First-principles data

Compound	Symmetry	Functional	Enthalpy of formation [eV per atom]
SnSi2	P3m1	MACE-MPA-0 (machine-learned potential)	0.1